First-principles data

We ran HSE06 on Li2Ti2CoIrSi2 (I-42d) and found that its calculated bandgap is 1.72 eV. When zirconium tantalum oxide (ZrTa2O7) (I-4m2) is calculated with r2SCAN, the formation enthalpy is -3.27 eV per atom. When the (0001) surface of ZrW2O8 (P-3m1) is calculated with r2SCAN, the specific surface energy is 0.17 J/m^2. We ran r²SCAN+rVV10 on ZrP2O6S (I-42d) and found that its ρ is 2.92 g/cc, its energy above the lowest-energy combination of other phases is 148 meV per atom and its cohesive energy is 5.75 eV per atom.